[r2SCAN ΔSCF on r2SCAN+rVV10 geometries] bare, unpassivated (100) TiN, surface Ti atom (bonded to 5 N, and to O of the adsorbate; 0.1 Å below the adsorbate-free surface's top heavy atom; one of 4 alike) beside the adsorbed product of the step W(CO)6 → W(CO)5* + CO*, coverage 0.86 per nm² (remark: its lab check passed, but had no case like this; the program warned about the relaxation's electronic state; the product may have lower forms): core-level Ti 2p3/2 binding-energy shift (relative to the substrate's own line) = 0.24 eV, initial-state part of the Ti 2p3/2 shift (relative to the substrate's own line) = 0.33 eV, final-state (screening) part of the Ti 2p3/2 shift (relative to the substrate's own line) = -0.09 eV
[r2SCAN ΔSCF on r2SCAN+rVV10 geometries] fluorinated wurtzite ZnO(10-10), with 11.9 F per nm², Ti atom (in Cl3Ti; bonded to 3 Cl, and to O and F of the surface) of reacted TiCl4 (split into Cl3Ti (on F, O and Zn) and Cl (on Zn)), coverage 0.75 per nm² (remark: not checked against measurements; the surface is metastable, as it has a lower form; other products may be lower; less sure, as electrons probably drifted into a level that the hole pulls down; less sure for a transition metal in a compound): core-level Ti 2p3/2 binding-energy shift (relative to Ti bonded to 4 Cl in gaseous TiCl4) = -0.06 eV, final-state (screening) part of the Ti 2p3/2 shift (relative to Ti bonded to 4 Cl in gaseous TiCl4) = -1.32 eV